[PET-MAD (a learned potential)] Si hopping at a roughened (001) Si/SiO2 boundary (path Si⁰→Si²⁺→O, entry 8, r(Si-Si) = 2.30 Å, θ(Si-O-Si) = 132°): ΔEf referenced to the same atom in the Si crystal = 4.70 eV, migration barrier Em = 0.0344 eV
[PET-MAD (a learned potential)] Ge diffusion via the O–Si⁴⁺–O path at the SiO2/Si(001) interface (model A, around site 3, ∠Si–O–Si = 124° and 162°): ΔEf referenced to the same atom in the Si crystal = 4.40 eV, reaction energy of the hop = -0.0894 eV
[PET-MAD (a learned potential)] Si hopping along C(for Si³⁺)-O-Si⁴⁺ at a Si(001)/SiO2 interface, model A (across 5: Si-O-Si 134°) at -4.0% strain: ΔEf referenced to the same atom in the Si crystal = 2.13 eV, reaction energy of the hop = 1.70 eV
[DFT-HSE06] Sb atom diffusing along Si⁰–Si²⁺–O at the interface of SiO2 with (110)-oriented Si (model A, entry no. 66, Si–Si length 2.34 Å, Si–O–Si angle 151°): ΔEf referenced to the same atom in the Si crystal = 4.08 eV, reaction energy of the hop = 1.04 eV, migration barrier Em = 1.07 eV
[PET-MAD (a learned potential)] Pb hopping along Ge(for Si⁰)-Si¹⁺-CH2(for O) at a Si(110)/SiO2 interface, model C (entry 45: Si-Si 2.39 Å, Si-O-Si 141°) at +3.2% strain: ΔEf referenced to the same atom in the Si crystal = 2.50 eV, reaction energy of the hop = -1.21 eV
[PET-MAD (a learned potential)] single oxygen atom migrating by the Si⁰–Si²⁺–NH route, where NH occupies one oxygen site, at the +1.0%-strained Si(001)–SiO2 boundary (model B, no. 55, Si–Si = 2.36 Å, Si–O–Si = 153°): ΔEf referenced to the same atom in the Si crystal = -1.19 eV, reaction energy of the hop = 3.95 eV
[PET-MAD (a learned potential)] arsenic migration along the Si⁰–Si³⁺–O pathway in model A of the interface between (001) silicon and SiO2 (entry 2, with Si–Si bond length 2.33 Å and Si–O–Si bond angle 124°) under an applied strain of -1.2%: ΔEf referenced to the same atom in the Si crystal = 2.26 eV, reaction energy of the hop = 2.21 eV
[HSE06 (VASP, on a learned potential's structure)] O–Si⁴⁺–O migration pathway for Xe around site 60 of amorphous SiO2 sample A (Si–O–Si angles of 133° and 140°): ΔEf referenced to the same atom in the Si crystal = -7.09 eV, reaction energy of the hop = 0.810 eV
[PET-MAD (a learned potential)] C hopping along NH(for O)-Hf(for Si⁴⁺)-O at a Si(001)/SiO2 interface, model B (around 12: Si-O-Si 138° and 133°) at -3.0% strain: ΔEf referenced to the same atom in the Si crystal = 1.45 eV, reaction energy of the hop = 3.32 eV
[PET-MAD (a learned potential)] Al hopping along O-Si⁴⁺-O at a Si(001)/SiO2 interface, model B (around 4: Si-O-Si 125° and 131°): ΔEf referenced to the same atom in the Si crystal = 0.445 eV, reaction energy of the hop = 1.61 eV
[PET-MAD (a learned potential)] P jumping along the 152° Si(II)–O–Si(III) linkage (no. 24) in Si(001)/SiO2 interface model B strained by -6.0%: ΔEf referenced to the same atom in the Si crystal = 4.10 eV, migration barrier Em = 1.43 eV
[PET-MAD (a learned potential)] C jump along Ge–O–Si(IV) (substitutional Ge at one Si(IV) site) in amorphous SiO2 model A (across 31: Si–O–Si = 142°): ΔEf referenced to the same atom in the Si crystal = 3.61 eV, reaction energy of the hop = 0.718 eV
[PET-MAD (a learned potential)] Ga hopping along Si⁴⁺-O-Si⁴⁺ in amorphous SiO2 with an oxygen vacancy (across 47: Si-O-Si 167°) at +4.0% strain: ΔEf referenced to the same atom in the Si crystal = 1.95 eV, reaction energy of the hop = -0.313 eV
[PET-MAD (a learned potential)] S migration along Si²⁺–O–Si³⁺ at the Si(001)/SiO2 interface (model A, across site 26, Si–O–Si angle 157°): ΔEf referenced to the same atom in the Si crystal = 2.54 eV, reaction energy of the hop = 0.677 eV
[PET-MAD (a learned potential)] Ge hopping along O-Si⁴⁺-S(for O) in amorphous SiO2, model E (around 31: Si-O-Si 120° and 120°): ΔEf referenced to the same atom in the Si crystal = 3.06 eV, migration barrier Em = 0.648 eV
[PET-MAD (a learned potential)] C diffusion via Pb(Si⁰ site)→Si³⁺→O in Si(110)/SiO2 interface model G (entry 7, d(Si–Si) = 2.42 Å, ∠Si–O–Si = 128°) at a strain of -2.0%: ΔEf referenced to the same atom in the Si crystal = -0.336 eV, reaction energy of the hop = 4.27 eV
[r2SCAN (VASP, relaxed, arrangements: 3, spin orbit: False)] As hopping along O-Si⁴⁺-S(for O) at a Si(110)/SiO2 interface, model E (around 20: Si-O-Si 148° and 132°) at -5.0% strain: ΔEf referenced to the same atom in the Si crystal = 4.53 eV, reaction energy of the hop = -1.16 eV
[PET-MAD (a learned potential)] C hopping along Si¹⁺-O-Si⁴⁺ at a Si(110)/SiO2 interface, model A (across 28: Si-O-Si 150°): ΔEf referenced to the same atom in the Si crystal = 3.01 eV, reaction energy of the hop = 0.0562 eV
[PET-MAD (a learned potential)] O–Si(IV)–O jump of nitrogen around site 143 (∠Si–O–Si = 174° and 130°) in model A of amorphous SiO2 strained by +8.0%: ΔEf referenced to the same atom in the Si crystal = 4.44 eV, reaction energy of the hop = -1.50 eV